Computed values

According to ωB97M-V//ωB97X-D3(BJ), gaseous SnCl3I (name: trichloroiodotin) has a Sn 5s character of the excess-electron orbital in the relaxed anion of 32 %, an I 5p character of the excess-electron orbital in the relaxed anion of 29 %, a Cl 3p character of the excess-electron orbital in the relaxed anion of 26 %, a Sn 5p character of the excess-electron orbital in the relaxed anion of 8 % and a r$_{rms}$ of the extra electron's orbital in the relaxed anion of 2.5 Å.